Task: estimate the PBEsol result for MnVCo6Al4 (I4/mmm).
Answer: excess enthalpy over a mechanical mixture of P4/mmm MnCo3Al2 and P4/mmm VCo3Al2 -18.88 meV atom⁻¹, Poisson's ratio (Hill) 0.280, aggregate compressional wave velocity VP 7.013 km/s, polycrystalline transverse sound velocity 3.879 km/s and Debye temperature derived from elastic moduli 572.9 K